{"formula": "Ti3Y2O7S2", "sg": "Cmc2_1, no. 36", "case": "wavelength: 500", "xc": "HSE06 with independent particles", "ion-clamped IPA dielectric constant computed on HSE06 bands": 4.96}
{"formula": "Ba2Pb4O2H2S5", "sg": "C2, no. 5", "case": "wavelength: 589", "xc": "HSE06 with independent particles", "ion-clamped IPA dielectric constant computed on HSE06 bands": 7.90}